Computed values

When the reaction MoOCl4* → MoCl4* + O* on Mo(321) precovered with 10.8 O per nm² (1.11 nm² cell) is calculated with optB88-vdW//rev-vdW-DF2 (remark: the same calculation in rev-vdW-DF2 missed its lab check on clean surfaces' barriers; the layer rearranges into a higher form than its reference, and a lower one may exist; the barrier may be far too high, as the top wasn't joined to the reactant; no saddle, as the path falls straight to the products), the highest energy on the proposed pathway, relative to the vapour-phase reactant is -2.71 eV.

When an O atom (bonded to H and S) of intact adsorbed MeSO3H on bare Cu(111) (coverage 1.14 per nm²) is calculated with r2SCAN ΔSCF on r2SCAN+rVV10 geometries (remark: its lab check passed, but had no case like this), the Fermi-referenced O 1s XPS binding energy calibrated to a single measured peak is 533.25 eV.

We ran RPBE//rev-vdW-DF2 on the reaction Pt(CH3)2* → Pt(CH2)(CH3)* + H* on Pt(111) (remark: this method puts whole depositions too far uphill) and found that its reaction energy with each species adsorbed separately is -0.09 eV.

When TiI/TiN(100) with mixed N/Ti termination is calculated with r2SCAN+rVV10//rev-vdW-DF2 (remark: the same calculation in rev-vdW-DF2 missed its lab check), the formation energy with Ti(s), HI(g) and H2(g) as reference states is -0.95 eV.

When polar orthorhombic (Pca21) HfO2 with Sn on 18.8% of the cation sites (stress-free, one quasi-random Hf26Sn6O64 cell, uniform polarization reversal with oxygen crossing the cation planes, through Pbcm) is calculated with DFT (LDA) (remark: not checked against measurements), the transition-state energy for polarization switching, relative to the initial polar state is 158.2 meV per formula unit, the energy of the polarization-reversed state with respect to the starting state, for a fixed dopant arrangement is 1.0 meV per formula unit and the ½ΔP on switching, c-axis component is 71.6 μC/cm2.

When NiSbZn (F-43m, #216) (r2SCAN-relaxed structure) is calculated with LAK, the mean Fermi velocity vF is 9.21 ×10⁵ m/s.

We ran ωB97M-V//ωB97X-D3(BJ) on the gas-phase dissociation GaMe2(GeH3) → GaMe(GeH3) + CH3 (remark: not checked against measurements) and found that its bond dissociation energy (BDE) at 0 K is 3.14 eV.

When (Ga, Nb) co-doped SrTiO3 perovskite (1 Ga and 1 Nb on Ti sites per 8 f.u.) (lowest-energy configuration found, zero stress, space group P1, pseudocubic axes with a ≤ b ≤ c) is calculated with DFT (LDA) (remark: the same calculation in PBEsol on the r2SCAN+rVV10 structure missed its lab check), the optical dielectric constant ε_opt (E ∥ a) is 5.85, the clamped-ion permittivity along the b axis is 5.84 and the optical dielectric constant along the c axis is 5.95.

When Sc-doped wurtzite GaN with Sc on 33.3% of cation sites (cell and ions relaxed to zero stress, one Ga32Sc16N48 SQS cell, single ferroelectric domain) is calculated with DFT-HSE06 (remark: not checked against measurements), the elastic stiffness coefficient c11 (Voigt notation) is 292 GPa, the elastic stiffness coefficient c12 (Voigt notation) is 139 GPa, the elastic stiffness coefficient c13 (Voigt notation) is 122 GPa, the elastic stiffness coefficient c33 (Voigt notation) is 239 GPa and the elastic stiffness coefficient c44 (Voigt notation) is 81 GPa.

We ran harmonic transition-state theory on r2SCAN+rVV10//rev-vdW-DF2 on SiClCH3(ads) → SiCH3(ads) + Cl(ads) on the Ni(111) surface (remark: the same calculation in rev-vdW-DF2 missed its lab check on barriers) and found that its log10 of the forward rate constant in s⁻¹ at 200 °C is 11.2, its log10 of the forward rate constant in s⁻¹ at 300 °C is 11.4, its log10 of the forward rate constant in s⁻¹ at 400 °C is 11.6 and its 300 °C reverse rate constant per site at unit coverages, log10(k/s⁻¹) is 6.4.

We ran transition-state theory on r2SCAN+rVV10 on the reaction AlCl3(g) + H* → AlCl2* + HCl(g) (exchange with a surface group; the molecule's Cl atom bonds to the surface group's H atom, and the rest of the molecule stays on the surface) at a surface Al atom on H-covered AlN(0001) (H on three top atoms in four, 1.00 nm² cell) (remark: not checked against measurements; a higher saddle may lie on the way; a lower path may exist; the barrier may be largely the molecule's release from another site) and found that its base-10 logarithm of the per-site rate (s⁻¹, per free site) of barrier crossing from the gas at 1 Torr and 1100 °C is 2.0, its base-10 logarithm of the per-site rate (s⁻¹, per free site) of barrier crossing from the gas at 1 Torr and 1350 °C is 2.1, its base-10 logarithm of the per-site rate (s⁻¹, per free site) of barrier crossing from the gas at 1 Torr and 1600 °C is 2.1, its log10(k/s⁻¹) from the adsorbed state at 1100 °C is 3.3, its log10(k/s⁻¹) from the adsorbed state at 1350 °C is 5.0 and its log10(k/s⁻¹) from the adsorbed state at 1600 °C is 6.2.

We ran optB88-vdW//rev-vdW-DF2 on the reaction Mo((CH3)3CN)2(N(CH3)2)(NH)* → Mo((CH3)3CN)2(HN(CH3)2)N* on Mo/N-terminated β-Mo2N(001) (remark: this method puts whole depositions too far uphill; the program warned about an electronic state) and found that its reaction energy with each species adsorbed separately is 1.34 eV.

When the ligand transfer F* + SiCl2(CH3)2 → Cl* + SiFCl(CH3)2, which hands Cl to a top Hf atom (originally bonded to 6 F) on amorphous form of HfF4 (1.39 nm^2 surface supercell) is calculated with r2SCAN+rVV10 (remark: one site of one small amorphous model), the Bader charge on the reacting F atom in the transition state is -0.81 e, the Bader charge on the reacting Hf atom in the transition state is 2.86 e, the Bader charge on the reacting Si atom in the transition state is 2.93 e and the Bader charge on the reacting Cl atom in the transition state is -0.65 e.

We ran r2SCAN+rVV10 on SiH3Cl adsorbed on a-Si3N4 with an areal density of 4.3 per nm² for NH2 and 4.3 per nm² for NH (simulation cell cross-section 1.16 nm²) (remark: one patch of a glass that a learned potential made; the slab has a lower form) and found that its Δμz of the cell on adsorption, with z along the outward normal and positive meaning positive end outward is -0.59 e Å, its adsorption-energy ZPE correction is 0.10 eV and its adsorption entropy ΔS_ads at 250 °C and 1 bar, harmonic approximation is -167 J/(mol K).

When SiClI* on Si-terminated IrSi(011) (setting with b < a < c) is calculated with optB88-vdW//rev-vdW-DF2 (remark: the same calculation in rev-vdW-DF2 missed its lab check), the energy of formation from HCl(g), SiH4(g), HI(g) and H2(g) is -3.36 eV.

We ran harmonic transition-state theory on rev-vdW-DF2 on the splitting of surface-bound BH into adsorbed boron and hydrogen atoms on Co(0001) (remark: this method missed its lab check on barriers) and found that its log10 of the forward rate constant in s⁻¹ at 200 °C is 6.7, its log10 of the forward rate constant in s⁻¹ at 300 °C is 7.8, its log10 of the forward rate constant in s⁻¹ at 400 °C is 8.6 and its 300 °C reverse rate constant per site at unit coverages, log10(k/s⁻¹) is 10.3.

When an As atom occupying an O lattice site (As(O)) in yttrium aluminum garnet (Al5O12Y3) is calculated with G₀W₀@r2SCAN + r2SCAN relaxation energies (remark: an unsure finite-size correction; a charge may not be stable; the host's gap may be too narrow; not converged with the cell's size; not checked against measurements), the ε(5+/4+) − Ev is 2.62 eV and the ε(4+/3+) − Ev is 2.67 eV.

We ran DFT-HSE06 on interstitial oxygen in amorphous indium zinc oxide (In:Zn = 1:2) (at a site where it rests at charge 0 as a peroxide ion, with O bonded to Zn at 2.05 Å, Zn at 2.05 Å, Zn at 2.09 Å, and O bonded to Zn at 2.04 Å, In at 2.19 Å, Fermi level at the conduction band minimum, against ½O2) (remark: a learned potential made the glass; not checked against measurements, and a related check on crystals missed; one site in one model) and found that its formation energy in charge state 0 is 0.77 eV and its formation energy in charge state -2 is -0.47 eV.

When the P-4m2 phase of Si3Ge in which bismuth substitutes for 4.17% of the silicon atoms (1.5×10²¹ dopants per cm³) (ordered alloy, periodic array of neutral dopants, site beside 2 Si and 2 Ge, at the undoped r2SCAN lattice, site symmetry mm2, no spin-orbit coupling) is calculated with TASK on r2SCAN geometries (remark: the same calculation in HSE06 missed its lab check; another form is close in energy, and other methods may prefer it), the m*e,opt of the undoped host in the RBA at matched carrier density is 0.453 m_0 and the unscreened plasma frequency ħω_p (rigid-band model of the undoped host, same electron density) is 2.14 eV.

We ran r2SCAN+rVV10 on magnesium- and titanium-codoped wurtzite GaN, with 4.17% and 4.17% of cation sites occupied, respectively (cell and ions relaxed to zero stress, one Ga44Mg2Ti2N48 SQS cell, single ferroelectric domain) (remark: this method missed its lab check) and found that its d33 piezoelectric coefficient is 3.1 pm/V, its d31 piezoelectric coefficient is -1.5 pm/V, its d15 piezoelectric coefficient is -3.2 pm/V and its d33,f with in-plane substrate clamping, along c is 2.27 pm/V.

We ran LAK on r2SCAN geometries on an In atom (bonded to 6 O at 2.07 to 2.31 Å) (the higher in coupling of 2 such) in amorphous In-Zn oxide (In:Zn = 1:1) (defect-free, quenched sample 2) (remark: such values missed their lab check, which had only other elements; a learned potential made the glass) and found that its ¹¹⁵In NQCC (C_Q) is 191 MHz.

When the gas-phase reaction SiCpMe3 → SiMe3 + Cp is calculated with a collision-limit estimate on ωB97M(2)//PBE0-D3(BJ) (remark: not checked against measurements), the upper-bound log10 k(p→∞) at 200 °C, with k in s⁻¹ is -16.5, the upper-bound log10 k(p→∞) at 300 °C, with k in s⁻¹ is -10.2 and the upper-bound log10 k(p→∞) at 400 °C, with k in s⁻¹ is -5.8.

We ran ωB97X-D3(BJ) on gaseous CH2C≡CH (name: propargyl radical) and found that its minimum C-H bond length is 1.065 Å, its maximum C–H bond length is 1.083 Å, its shortest C–C bond is 1.218 Å and its C-C bond length (max.) is 1.373 Å.

We ran r2SCAN on HSE06 geometries on a Fe atom occupying a Hf lattice site (Fe(Hf)) in baddeleyite-type HfO2 (charge -2, spin 2, about C1 symmetry, nucleus: O with 2 Hf at 1.96 to 2.05 Å and 1 Fe at 2.09 Å, 2.09 Å from the atom with the most spin) (remark: in a test radical the isotropic part was over 25% off the all-electron value) and found that its a_iso(¹⁷O) is -12.1 MHz and its ¹⁷O anisotropic HFCC A_aniso (A∥ = A_iso + 2A_aniso) is -1.99 MHz.